DFT results

At the transition-state theory on r2SCAN+rVV10 (no better than guessing on published processes) level, the initial uptake of bis(ethylcyclopentadienyl)ruthenium after the inhibitor (dimethylamino)trimethylsilane (100 Pa; a full layer wherever it stays) on clean Ru(0001) vs. AlN(0001) with 75% of the surface Al atoms terminated by NH2 and 25% by NH3 (precursor supplied at 10 Pa) (remark: this method missed its lab check on sticking probabilities; first steps on ideal surfaces, not a film's selectivity; this approach missed its lab check on selectivity; uptake on AlN may be too low; uptake on Ru(0001) is rough) shows a log10 of the uptake rate on Ru(0001) over that on AlN (150 °C) of 31.4, a log10 of the uptake rate on Ru(0001) over that on AlN (250 °C) of 25.1 and a log10 of the uptake rate on Ru(0001) over that on AlN (350 °C) of 20.8.